Calculated properties

PBEsol gives randomly placed Cl atoms on Si sites in NiSi2 in Fm-3m, #225 (c = 5.8/100 per lattice site, or 9% relative to Si sites only) (remark: many defects may have changed form on relaxing) a minimum interatomic distance r_min for Cl-Cl pairs of 2.82 Å, a shortest Cl–Ni distance of 2.15 Å, a shortest Cl–Si distance of 2.13 Å, a minimum interatomic distance r_min for Ni-Ni pairs of 3.02 Å, a shortest Ni–Si distance of 2.16 Å and a minimum interatomic distance r_min for Si-Si pairs of 2.35 Å.